First-principles data

## gaseous tetraisopropoxohafnium (Hf(OiPr)4), Hf atom (bonded to 4 O), one molecule in free space
r2SCAN ΔSCF on r2SCAN+rVV10 geometries results
remark: its lab check passed, but lacked some of these elements; its calibration, in a metal, may not carry over; less sure for a transition metal in a compound
Hf 4f7/2 core-electron binding energy (CEBE) relative to vacuum after calibration to a single measured line: 21.21 eV

## hydroxyl-covered monoclinic HfO2(001) with a bridging OH density of 7.6 × 10¹⁴ cm⁻², surface Hf atom (bonded to 6 O, and to O of the adsorbate; 1.1 Å below the adsorbate-free surface's top heavy atom) beside the adsorbed product of the step O-Hf(NEtMe)3* + H2O → O-Hf(NEtMe)2(OH)* + HNEtMe (earlier: Hf(NEtMe)4 binds at O-H and loses NEtMe as HNEtMe), surface concentration Γ = 0.95 nm⁻²
r2SCAN ΔSCF on r2SCAN+rVV10 geometries results
remark: its lab check passed, but had no case like this; its calibration, in a metal, may not carry over; the product may have lower forms; less sure for a transition metal in a compound
Hf 4f7/2 BE (vs. E_vac of the adsorbate-free surface, one-point calibration to experiment): 21.30 eV

## a-Al2O3 functionalized with OH at 7.2 groups/nm², Hf atom (in C12H33HfN4; bonded to 4 N, and to O of the surface) of reacted Hf(NEtMe)4 (turned into C12H33HfN4 (with H from the slab, on O)), surface concentration Γ = 0.45 nm⁻²
r2SCAN ΔSCF on r2SCAN+rVV10 geometries results
remark: its lab check passed, but had no case like this; one small patch, and a learned potential made the glass; the surface is metastable, as it has a lower form; its calibration, in a metal, may not carry over; other products may be lower; less sure for a transition metal in a compound
Hf 4f7/2 BE (vs. E_vac of the adsorbate-free surface, one-point calibration to experiment): 20.76 eV

## β-Si3N4(10-10) termination carrying 4.5 NH2 + 4.5 NH per nm², Hf atom (in Cl3Hf; bonded to 3 Cl, and to 2 N of the surface) of the adsorbed product of the step N-H* + HfCl4 → N-HfCl3* + HCl, surface concentration Γ = 0.76 nm⁻²
HSE06 ΔSCF on r2SCAN+rVV10 geometries results
remark: its lab check passed, but had no case like this; its calibration, in a metal, may not carry over; the product may have lower forms; less sure, as electrons probably drifted into a level that the hole pulls down; less sure for a transition metal in a compound
Hf 4f7/2 BE (vs. E_vac of the adsorbate-free surface, one-point calibration to experiment): 21.17 eV

## pristine Ru(0001), Hf atom (in C10H10ClHf; bonded to 10 C and Cl, and to 3 Ru of the surface) of reacted HfCp2Cl2 (split into C10H10ClHf (on Ru) and Cl (on Ru)), surface concentration Γ = 0.99 nm⁻²
r2SCAN ΔSCF on r2SCAN+rVV10 geometries results
remark: its lab check passed, but had no case like this; its calibration, in a metal, may not carry over; other products may be lower; less sure for a transition metal in a compound
Hf 4f7/2 binding energy (referenced to the Fermi level, calibrated to one measured line): 15.67 eV

## hydroxylated α-cristobalite SiO2(101) (single silanols, 4.9 OH/nm²), Hf atom (in C10H18HfNO; bonded to O, N and 5 C, and to O of the surface) of the adsorbed product of the step O-Hf(C5H5)(NMe2)2* + iPrOH → O-Hf(C5H5)(NMe2)(OiPr)* + HNMe2 (earlier: HfCp(NMe2)3 binds at O-H and loses NMe2 as HNMe2), surface concentration Γ = 0.61 nm⁻²
PBEsol ΔSCF on r2SCAN+rVV10 geometries results
remark: its lab check passed, but had no case like this; its calibration, in a metal, may not carry over; the product may have lower forms; less sure for a transition metal in a compound
Hf 4f7/2 BE (vs. E_vac of the adsorbate-free surface, one-point calibration to experiment): 21.17 eV

## O-terminated TiN(111) (1 ML of O on the sites of the next N layer, with H on one third of the O atoms), Hf atom (in C6H18HfN3; bonded to 3 N, and to O of the surface) of the adsorbed product of the step O-H* + Hf(NMe2)4 → O-Hf(NMe2)3* + HNMe2, surface concentration Γ = 1.08 nm⁻²
r2SCAN ΔSCF on r2SCAN+rVV10 geometries results
remark: its lab check passed, but had no case like this; an idealized termination; its calibration, in a metal, may not carry over; the product may have lower forms; the hole is probably overscreened in this small cell; less sure for a transition metal in a compound
Hf 4f7/2 binding energy (referenced to the Fermi level, calibrated to one measured line): 16.07 eV

## pristine W(110), Hf atom (bonded to 4 Br, and to W of the surface) of intact adsorbed HfBr4, surface concentration Γ = 0.88 nm⁻²
PBEsol ΔSCF on r2SCAN+rVV10 geometries results
remark: its lab check passed, but had no case like this; its calibration, in a metal, may not carry over; at best metastable, as a reacted form is lower; less sure for a transition metal in a compound
Hf 4f7/2 binding energy (referenced to the Fermi level, calibrated to one measured line): 15.18 eV